DFT results

a-SiO2 (normal density, bond-switching model), one He atom, passing through a ring of 7 Si and 7 O at one periodic cell's bottleneck, centred 2.42 Å from the nearest atom of the undisturbed structure, closest contact 2.46 Å between He of the gas and O of the glass; rev-vdW-DF2 on r2SCAN+rVV10 geometries (remark: the same calculation in r2SCAN+rVV10 missed its lab check on average over such films; the glass is a bond-switching model); barrier to permeation (highest point of the easiest path through the glass, relative to the free gas): 0.12 eV; barrier to diffusion (highest point of the easiest path through the glass, relative to the lowest site): 0.17 eV
amorphous TiO2, one He atom, at one cell's bottleneck, in a ring of 6 Ti and 6 O atoms, centred 1.34 Å from the nearest atom of the undisturbed glass, closest contact He to O 2.02 Å; rev-vdW-DF2 on r2SCAN+rVV10 geometries (remark: not checked against measurements; a learned potential made the glass; bonds of the glass change); barrier to permeation (highest point of the easiest path through the glass, relative to the free gas): 1.53 eV; barrier to diffusion (highest point of the easiest path through the glass, relative to the lowest site): 1.41 eV
amorphous Nb2O5, one Ar atom, at one cell's bottleneck, in a ring of 7 Nb and 7 O atoms, centred 1.84 Å from the nearest atom of the undisturbed glass, closest contact Ar to O 2.46 Å; rev-vdW-DF2 on r2SCAN+rVV10 geometries (remark: not checked against measurements; a learned potential made the glass; bonds of the glass change); barrier to permeation (highest point of the easiest path through the glass, relative to the free gas): 2.53 eV; barrier to diffusion (highest point of the easiest path through the glass, relative to the lowest site): 2.19 eV
methyl-terminated OSG (SiCOH) with Me/Si ≈ 0.67 (Si27C18O45H54 cell), one Cl2 molecule, diffusion bottleneck in a single cell, its center 1.57 Å from the closest atom of the guest-free glass, closest contact d(Cl–H) = 2.40 Å; rev-vdW-DF2 on r2SCAN+rVV10 geometries (remark: not checked against measurements; the glass is a bond-switching model; for the intact gas, which may also react with the glass); barrier to permeation (highest point of the easiest path through the glass, relative to the free gas): 0.34 eV; barrier to diffusion (highest point of the easiest path through the glass, relative to the lowest site): 0.75 eV
amorphous C96H54 (a-C:H, [H] = 36 at.%), one NO molecule, site: one cell's bottleneck, ring: 26 C, center to nearest atom of undisturbed glass: 1.38 Å, shortest contact: N–H 1.56 Å; r2SCAN on r2SCAN+rVV10 geometries (remark: not checked against measurements; the glass is a bond-switching model; the search can miss sites where the gas takes an electron or reacts; the barrier is only a lower bound for its path); barrier to permeation (highest point of the easiest path through the glass, relative to the free gas): 1.77 eV; barrier to diffusion (highest point of the easiest path through the glass, relative to the lowest site): 1.90 eV
Si28B6P4O75 model of BPSG with three B and two P for every 14 Si, one He atom, at one cell's bottleneck, in a ring of 5 Si, 1 B, 1 P and 7 O atoms, centred 2.23 Å from the nearest atom of the undisturbed glass, closest contact He to B 2.41 Å; rev-vdW-DF2 on r2SCAN+rVV10 geometries (remark: not checked against measurements; the glass is a bond-switching model); barrier to permeation (highest point of the easiest path through the glass, relative to the free gas): 0.17 eV; barrier to diffusion (highest point of the easiest path through the glass, relative to the lowest site): 0.23 eV
hydrogenated amorphous silicon nitride (SiN:H) with 20% H (modelled as Si44N62H26), one HF molecule; rev-vdW-DF2 on r2SCAN+rVV10 geometries (remark: not checked against measurements; the glass is a bond-switching model; for the intact gas, which may also react with the glass; may be too low, as a cell with no path isn't counted; in some cells one of the path's saddles is unconfirmed, so the barrier may be too low); barrier to permeation (highest point of the easiest path through the glass, relative to the free gas, median over 3 cells): 0.33 eV; barrier to diffusion (highest point of the easiest path through the glass, relative to the lowest site, median over 3 cells): 1.04 eV
hydrogenated amorphous silicon carbonitride (a-SiCN:H, 39 at.% H, Si36N22C28H54 cell), one NH3 molecule, at the bottleneck of one cell, ring of 12 Si, 5 C and 7 N atoms, centered 1.38 Å from the nearest atom of the unperturbed glass, shortest contact H–H 1.83 Å; rev-vdW-DF2 on r2SCAN+rVV10 geometries (remark: not checked against measurements; the glass is a bond-switching model; a lower path may be missing); barrier to permeation (highest point of the easiest path through the glass, relative to the free gas): 1.29 eV; barrier to diffusion (highest point of the easiest path through the glass, relative to the lowest site): 1.82 eV
non-crystalline SiOₓ of composition x = 1.75 (Si40O70 cell), one H2 molecule, passing through a ring of 7 Si and 6 O at one periodic cell's bottleneck, centred 2.45 Å from the nearest atom of the undisturbed structure, closest contact 2.58 Å between H of the gas and O of the glass; PBE0-D3(BJ) on r2SCAN+rVV10 geometries (remark: not checked against measurements; the glass is a bond-switching model); barrier to permeation (highest point of the easiest path through the glass, relative to the free gas): 0.09 eV; barrier to diffusion (highest point of the easiest path through the glass, relative to the lowest site): 0.24 eV
SiO2 (amorphous, Si:OH = 6:1, model formula Si36O75H6), one CO2 molecule, passing through a ring of 10 Si and 10 O at one periodic cell's bottleneck, centred 2.44 Å from the nearest atom of the undisturbed structure, closest contact 2.59 Å between C of the gas and O of the glass; r2SCAN on r2SCAN+rVV10 geometries (remark: not checked against measurements; the glass is a bond-switching model); barrier to permeation (highest point of the easiest path through the glass, relative to the free gas): 0.54 eV; barrier to diffusion (highest point of the easiest path through the glass, relative to the lowest site): 0.77 eV
amorphous SiC:H with a hydrogen content of 42 at.% (simulation cell Si40C44H60), one H2 molecule, single-cell bottleneck, center-to-nearest-atom distance 1.78 Å in the pristine glass, closest gas–glass approach 1.68 Å between H and H; rev-vdW-DF2 on r2SCAN+rVV10 geometries (remark: not checked against measurements; the glass is a bond-switching model); barrier to permeation (highest point of the easiest path through the glass, relative to the free gas): 0.47 eV; barrier to diffusion (highest point of the easiest path through the glass, relative to the lowest site): 0.55 eV
Si2N2O (amorphous), one H2 molecule, passing through a ring of 6 Si, 2 N and 4 O at one periodic cell's bottleneck, centred 1.97 Å from the nearest atom of the undisturbed structure, closest contact 2.13 Å between H of the gas and O of the glass; r2SCAN on r2SCAN+rVV10 geometries (remark: not checked against measurements; a learned potential made the glass); barrier to permeation (highest point of the easiest path through the glass, relative to the free gas): 1.17 eV; barrier to diffusion (highest point of the easiest path through the glass, relative to the lowest site): 1.24 eV